* gas-phase reaction Ru(C2H5)Cp(CO)2 + Si(NH2)4 → Ru(C2H5)(NH2)(CO)2 + Si(NH2)3(cyclo[CHCHCHCHCH]), second reactant: a molecular model of an amino group; surface modeled: silicon nitride: transition-state theory with Eckart tunneling on ωB97M-V//ωB97X-D3(BJ) (remark: not checked against measurements; in ωB97M-V at 300 °C it's limited by the products' separation, so only an upper bound; another of the model's groups binds in the highest saddle, which may lie too low) decadic logarithm of the reaction rate constant in cm³ per molecule per second at 100 °C in the high-pressure limit -43.5, decadic logarithm of the reaction rate constant in cm³ per molecule per second at 200 °C in the high-pressure limit -35.8, decadic logarithm of the reaction rate constant in cm³ per molecule per second at 300 °C in the high-pressure limit -30.9, decadic logarithm of the reaction rate constant in cm³ per molecule per second at 400 °C in the high-pressure limit -28.3
* the gas-phase ligand exchange ScBr3 + SiF4 → ScBr2F + SiBrF3: transition-state theory with Eckart tunneling on r2SCAN-D4//ωB97X-D3(BJ) (remark: not checked against measurements; part of the path wasn't followed, so the barrier may be higher) decadic logarithm of the reaction rate constant in cm³ per molecule per second at 100 °C in the high-pressure limit -15.6, decadic logarithm of the reaction rate constant in cm³ per molecule per second at 200 °C in the high-pressure limit -15.3, decadic logarithm of the reaction rate constant in cm³ per molecule per second at 300 °C in the high-pressure limit -15.1, decadic logarithm of the reaction rate constant in cm³ per molecule per second at 400 °C in the high-pressure limit -14.9
* formation of SiCl(CH3)2(N(CH3)2) and Si(CH3)4 by gas-phase ligand metathesis of Si(CH3)3(N(CH3)2) with SiCl(CH3)3: transition-state theory with Eckart tunneling on ωB97M-V//ωB97X-D3(BJ) (remark: not checked against measurements) decadic logarithm of the reaction rate constant in cm³ per molecule per second at 100 °C in the high-pressure limit -46.0, decadic logarithm of the reaction rate constant in cm³ per molecule per second at 200 °C in the high-pressure limit -39.6, decadic logarithm of the reaction rate constant in cm³ per molecule per second at 300 °C in the high-pressure limit -35.4, decadic logarithm of the reaction rate constant in cm³ per molecule per second at 400 °C in the high-pressure limit -32.5
* the gas-phase ligand exchange HfH2Cl2 + SiH4 → HfH3Cl + SiH3Cl: transition-state theory with Eckart tunneling on PBE0-D3(BJ)//ωB97X-D3(BJ) (remark: not checked against measurements) decadic logarithm of the reaction rate constant in cm³ per molecule per second at 100 °C in the high-pressure limit -27.8, decadic logarithm of the reaction rate constant in cm³ per molecule per second at 200 °C in the high-pressure limit -24.5, decadic logarithm of the reaction rate constant in cm³ per molecule per second at 300 °C in the high-pressure limit -22.6, decadic logarithm of the reaction rate constant in cm³ per molecule per second at 400 °C in the high-pressure limit -21.2
* the gas-phase protolysis MoO2(acac)2 + HN(CH3)2 → MoO2(N(CH3)2)(acac) + Hacac, Hacac: acetylacetone (enol), acac: acetylacetonate: transition-state theory with Eckart tunneling on r2SCAN-D4//ωB97X-D3(BJ) (remark: the same calculation in ωB97M-V missed its lab check on rates) decadic logarithm of the reaction rate constant in cm³ per molecule per second at 100 °C in the high-pressure limit -17.4, decadic logarithm of the reaction rate constant in cm³ per molecule per second at 200 °C in the high-pressure limit -16.9, decadic logarithm of the reaction rate constant in cm³ per molecule per second at 300 °C in the high-pressure limit -16.6, decadic logarithm of the reaction rate constant in cm³ per molecule per second at 400 °C in the high-pressure limit -16.4
* reaction of SiF(OH)3 with H2O to form Si(OH)4 and HF in the gas phase: transition-state theory with Eckart tunneling on CCSD(T)//ωB97X-D3(BJ) (remark: the same calculation in ωB97M-V missed its lab check on rates) decadic logarithm of the reaction rate constant in cm³ per molecule per second at 100 °C in the high-pressure limit -29.7, decadic logarithm of the reaction rate constant in cm³ per molecule per second at 200 °C in the high-pressure limit -26.5, decadic logarithm of the reaction rate constant in cm³ per molecule per second at 300 °C in the high-pressure limit -24.4, decadic logarithm of the reaction rate constant in cm³ per molecule per second at 400 °C in the high-pressure limit -22.9
* gas-phase oxidative addition of CH3OH to Co(CH2CHCH2)(CO)2 to form CoH(CH2CHCH2)(CH3O)(CO)2: transition-state theory with Eckart tunneling on ωB97M-V//ωB97X-D3(BJ) (remark: this method missed its lab check on rates; may be far slower at low pressure) decadic logarithm of the reaction rate constant in cm³ per molecule per second at 100 °C in the high-pressure limit -33.3, decadic logarithm of the reaction rate constant in cm³ per molecule per second at 200 °C in the high-pressure limit -29.4, decadic logarithm of the reaction rate constant in cm³ per molecule per second at 300 °C in the high-pressure limit -26.8, decadic logarithm of the reaction rate constant in cm³ per molecule per second at 400 °C in the high-pressure limit -25.0
* the gas-phase protolysis AlF3 + CH3C(O)OH → Al(CH3C(O)O)F2 + HF: transition-state theory with Eckart tunneling on PBE0-D3(BJ)//ωB97X-D3(BJ) (remark: the same calculation in ωB97M-V missed its lab check on rates; in ωB97M-V at 300 °C it's limited by collisions, so only an upper bound; overstated, as the saddle lies below the reactants; the pair may be trapped as a complex) decadic logarithm of the reaction rate constant in cm³ per molecule per second at 100 °C in the high-pressure limit -9.4, decadic logarithm of the reaction rate constant in cm³ per molecule per second at 200 °C in the high-pressure limit -9.4, decadic logarithm of the reaction rate constant in cm³ per molecule per second at 300 °C in the high-pressure limit -9.7, decadic logarithm of the reaction rate constant in cm³ per molecule per second at 400 °C in the high-pressure limit -10.1